Calculated properties

1. Cd3ZnSe4 (Cm): Stillinger-Weber (force field) average volume per atom 26.4 A^3/atom